Al2 Ga5 In1 N8 (No. 119) | GGA-PBEsol | cell length a 6.406 angstrom | c-axis lattice parameter 9.061 angstrom
Ag1 Br1 Cl1 Na1 (No. 160) | GGA-PBE | cell length a 4.145 angstrom | c-axis lattice parameter 19.68 angstrom | D_calc 4.189 g cm⁻³ | mean nearest-neighbour distance 2.850 angstrom | smallest interatomic separation 2.827 angstrom
Ta3WN4 (P-6m2) | GGA-PBE | cell length a 2.940 angstrom | c-axis lattice parameter 11.54 angstrom
rock salt HfN | GGA-PBE | cell length a 4.549 angstrom | D_calc 13.58 g cm⁻³ | mean nearest-neighbour distance 2.274 angstrom | smallest interatomic separation 2.274 angstrom [expt.: a = 4.518 Å (fcc), density 14 g/cm³]
Ag1 Li1 (No. 194) | GGA-PBE | cell length a 2.935 angstrom | c-axis lattice parameter 8.898 angstrom | D_calc 5.744 g cm⁻³ | mean nearest-neighbour distance 2.796 angstrom | smallest interatomic separation 2.796 angstrom [expt.: Ag1 Li1 (CsCl type, Pm-3m): density 5.99 g/cm³]
Al2 N3 Sc1 (No. 186) | GGA-PBEsol | cell length a 3.235 angstrom | c-axis lattice parameter 15.42 angstrom
C5 Si4 Sn1 (No. 156), Al_Si defect (site 1 of 4), 1 in 16 | GGA-PBEsol | cell length a 3.173 angstrom | c-axis lattice parameter 13.13 angstrom | mean dopant-site bond length (CN = 4) 2.000 angstrom | lattice volume change on a per-atom basis 0.458 %
Ge1 Si5 W3 (No. 8) | GGA-PBEsol | cell length a 8.509 angstrom | lattice parameter b 3.220 angstrom | c-axis lattice parameter 9.677 angstrom